Simulation summary

BiIn7Sb2Te6 [C2, no. 5] by r2SCAN -> shear modulus 15 GPa, modulus of elasticity 37 GPa
Mg2CdSeS2 [Cmc2_1, no. 36] by r2SCAN+rVV10 -> shear modulus 18 GPa, modulus of elasticity 48 GPa
RhIr3O8 [Cmmm, no. 65] by r2SCAN -> shear modulus 108 GPa, modulus of elasticity 287 GPa
Na7LuSeS [P3m1, no. 156] by r2SCAN -> shear modulus 7 GPa, modulus of elasticity 18 GPa
FeMoO3 [P-1, no. 2] by r2SCAN+U -> shear modulus 49 GPa, modulus of elasticity 134 GPa
Na2CaTi3W3FeCo5As9 [P31m] by r2SCAN -> shear modulus 55 GPa, modulus of elasticity 140 GPa
ZnIn2GeN4 [Pmn2_1, no. 31] by r2SCAN+rVV10 -> shear modulus 72 GPa, modulus of elasticity 188 GPa
VCrAlGe [F-43m] by r2SCAN -> shear modulus 29 GPa, modulus of elasticity 80 GPa
Li4CuNb5O10 [P-6m2, no. 187] by r2SCAN+U -> shear modulus 97 GPa, modulus of elasticity 245 GPa
molybdic anhydride (MoO3) [Cc, no. 9] by r2SCAN+U -> shear modulus 27 GPa, modulus of elasticity 64 GPa
Bi2FeAlO6 [Pc] by r2SCAN+U -> shear modulus 49.7 GPa, modulus of elasticity 130 GPa
Nb4ZnGa9 [Cmmm] by PBEsol -> shear modulus 81 GPa, modulus of elasticity 199 GPa
InPS4 [I-4, no. 82] by r2SCAN+rVV10 -> shear modulus 14 GPa, modulus of elasticity 37 GPa
Pd2GeAs [Pmn2_1, no. 31] by r2SCAN -> shear modulus 38 GPa, modulus of elasticity 105 GPa
MgInAlTe4 [I-4, no. 82] by r2SCAN+rVV10 -> shear modulus 16 GPa, modulus of elasticity 41 GPa
Al6Ge5 [R-3c, no. 167] by r2SCAN -> shear modulus 50 GPa, modulus of elasticity 123 GPa
Y2Cu3Zn8Ga6 [R-3m, no. 166] by PBEsol -> shear modulus 54 GPa, modulus of elasticity 137 GPa
CoTe3 [Pnnm, no. 58] by r2SCAN+rVV10 -> shear modulus 41 GPa, modulus of elasticity 102 GPa
Ca2AgO3 [Aem2] by r2SCAN -> shear modulus 55 GPa, modulus of elasticity 140 GPa
Cs5NiO4 [Pbca, no. 61] by r2SCAN+U -> shear modulus 7 GPa, modulus of elasticity 19 GPa
BaCaN4 [C2/m, no. 12] by LDA -> shear modulus 36 GPa, modulus of elasticity 96 GPa
Rb2ErCl5 [Pnma] by r2SCAN+rVV10 -> shear modulus 10 GPa, modulus of elasticity 27 GPa
AgCuSb2S4 [P2_1/m, no. 11] by r2SCAN -> shear modulus 21 GPa, modulus of elasticity 53 GPa
LuIrGe [Pnma] by r2SCAN -> shear modulus 77 GPa, modulus of elasticity 198 GPa
NiMnO2 [R-3m, no. 166] by r2SCAN+U -> shear modulus 86 GPa, modulus of elasticity 224 GPa
Sb2AsSe [Cm, no. 8] by r2SCAN+rVV10 -> shear modulus 15 GPa, modulus of elasticity 40 GPa
WSeS [Pnnm] by r2SCAN+D4 -> shear modulus 37 GPa, modulus of elasticity 91 GPa
Mn4GeSi3 [R3, no. 146] by r2SCAN -> shear modulus 100 GPa, modulus of elasticity 250 GPa
Sc3BN [R-3m, no. 166] by r2SCAN -> shear modulus 59 GPa, modulus of elasticity 150 GPa
KZnGa3P4 [P3m1, no. 156] by r2SCAN -> shear modulus 39 GPa, modulus of elasticity 97 GPa
TiCu3Si [P4/nmm, no. 129] by r2SCAN -> shear modulus 68 GPa, modulus of elasticity 178 GPa
CuSc2Te4 [Fd-3m, no. 227] by r2SCAN -> shear modulus 17 GPa, modulus of elasticity 47 GPa